At the PBE level, BaMnSbF [P4/nmm, No. 129] shows a volume of 24.5 Å³ per atom.
At the r2SCAN level, Mn2CoAl [F-43m, No. 216] shows a density of 6.54 g/cm³, a cohesive energy of 3.98 eV/atom and a states at Fermi level of 0.22 per eV per atom.
According to HSE06, Sr2BN2(N3) [R-3m, No. 166] has a calculated band gap of 3.32 eV.
At the HSE06 level, RbHfF5 [P4/mmm] shows a calculated least direct gap of 8.54 eV.
According to r²SCAN+U, Co4Fe5Ge3O16 [Cm] has a density of 5.56 g/cm³ and an energy above competing phases of 4 meV/atom.
According to r2SCAN, SmCl2F [C2/c] has a density of 4.56 g/cm³ and an energy above competing phases of 12 meV/atom.
At the PBE level, Mg3Au2In3 [P4/mmm] shows a formation energy of -0.33 eV per atom.
According to r²SCAN+U+rVV10, K2VCl6 [I4/mmm, No. 139] (remark: the magnetic order is undecided) has a largest atomic moment of 0.96 μB, a magnetisation of 0.05 T and a lead of parallel spins over the best other order of 0.0 meV per magnetic atom.
According to r2SCAN, V3Co2Ru4Be3 [P3m1, No. 156] has a formation energy of -0.37 eV per atom.
According to r2SCAN, SrPtSb-type BaPtAs has a bulk modulus of 75 GPa.
At the PBE level, Ba2SmBiO6 [P21/c, No. 14] (remark: 4f levels left out) shows a calculated band gap of 1.85 eV.
At the r²SCAN+rVV10 level, Gd2AsCl2 [P-3m1, No. 164] shows a density of 5.83 g/cm³, an energy above competing phases of -30 meV/atom, a cohesive energy of 5.04 eV/atom and a states at Fermi level of 0.30 per eV per atom.